formula & space group & theory & result \\
\hline
Zn$_{2}$CrSbO$_{6}$ & P2$_{1}$/m, monoclinic & r2SCAN+U & elastic stiffness constant C$_{11}$ 334 GPa; elastic stiffness constant C$_{12}$ 118 GPa; elastic stiffness constant C$_{13}$ 147 GPa; elastic stiffness constant C$_{22}$ 343 GPa; elastic stiffness constant C$_{23}$ 125 GPa; elastic stiffness constant C$_{33}$ 364 GPa \\
LaCoIr & C2/m, monoclinic & DFT-r2SCAN & elastic stiffness constant C$_{44}$ 34.8 GPa; elastic stiffness constant C$_{55}$ 47.1 GPa; elastic stiffness constant C$_{66}$ 35.3 GPa; elastic stiffness constant C$_{15}$ -10.6 GPa; elastic stiffness constant C$_{25}$ 11.7 GPa; elastic stiffness constant C$_{35}$ -10.4 GPa \\
monoclinic wolframite-type CuWO4 & P2/c & DFT-r2SCAN & main component V$_{zz}$ of the EFG tensor at Cu -16.9 ×10²¹ V/m²; Cu quadrupolar asymmetry parameter η$_{Q}$ 0.02; unsigned quadrupole coupling constant (QCC) of Cu 89.8 MHz; highest nuclear quadrupole resonance frequency of copper 44.9 MHz; main component V$_{zz}$ of the EFG tensor at W 10.9 ×10²¹ V/m²; W quadrupolar asymmetry parameter η$_{Q}$ 0.73 \\
C$_{10}$H$_{5}$F$_{3}$N$_{4}$S & P$\bar{1}$, triclinic & DFT-HSE06 & computed E$_{g}$^dir 3.27 eV; bandgap calculated with spin–orbit coupling (SOC) 3.18 eV \\
La$_{2}$Rh$_{5}$Cu$_{2}$In & P4/mbm, tetragonal & DFT-r2SCAN & number of 5d electrons per lanthanum atom in filled states 2.2; occupied La 5d band centre relative to E$_{F}$ -2.75 eV; number of 4f electrons per lanthanum atom in filled states 0.3; occupied La 4f band centre relative to E$_{F}$ -1.75 eV; number of 4d electrons per rhodium atom in filled states 8.4; occupied Rh 4d band centre relative to E$_{F}$ -1.93 eV \\
Mg$_{2}$NbIr$_{5}$B$_{2}$ & P4/mbm, tetragonal & DFT-r2SCAN & ε$_{2}$ at 0.5 eV excluding the intraband (Drude) term 9.6; ε$_{2}$ at 0.75 eV excluding the intraband (Drude) term 21; ε$_{2}$ at 1 eV excluding the intraband (Drude) term 33; ε$_{2}$ at 1.25 eV excluding the intraband (Drude) term 31; ε$_{2}$ at 1.5 eV excluding the intraband (Drude) term 24; ε$_{2}$ at 2 eV excluding the intraband (Drude) term 21 \\
Gd3WO6(BO3) & P63 & DFT-HSE06 & computed E$_{g}$ 4.8 eV \\
MgZr$_{3}$Fe$_{8}$ & R3m, rhombohedral & DFT-r2SCAN & density of states at the Fermi level 0.49 per eV per atom \\
Y$_{5}$Zn$_{2}$Bi & I4/mcm, tetragonal & DFT-r2SCAN & main component V$_{zz}$ of the EFG tensor at Zn -4.80 ×10²¹ V/m²; Zn quadrupolar asymmetry parameter η$_{Q}$ 0.33; unsigned quadrupole coupling constant (QCC) of Zn 14.2 MHz; highest nuclear quadrupole resonance frequency of zinc 4.17 MHz; main component V$_{zz}$ of the EFG tensor at Bi -16.9 ×10²¹ V/m²; Bi quadrupolar asymmetry parameter η$_{Q}$ 0.00 \\
Ac$_{4}$Cu$_{3}$GaO$_{12}$ & Im$\bar{3}$m, cubic & DFT-r2SCAN & number of 3d electrons per copper atom in filled states 8.9; occupied Cu 3d band centre relative to E$_{F}$ -3.61 eV; number of 4s electrons per gallium atom in filled states 0.4; occupied Ga 4s band centre relative to E$_{F}$ -6.55 eV; number of 4p electrons per gallium atom in filled states 0.6; occupied Ga 4p band centre relative to E$_{F}$ -4.47 eV \\
Na$_{3}$Ca$_{2}$PaSe$_{6}$ & C2/m, monoclinic & r2SCAN+rVV10 shifted to the HSE06 gap & refractive index extrapolated to infinite wavelength 2.27; high-frequency dielectric constant 5.14; index of refraction at 589 nm 2.41; Δn (long-wavelength limit) 0.071; double refraction for 589 nm light 0.091; Abbe number 11 \\
SrGa$_{2}$Si$_{2}$ & I4/mmm, tetragonal & DFT-r2SCAN & color coordinate L* 79; a* value 2; CIELAB b* -2; colour coordinate C* (CIELAB) 3 \\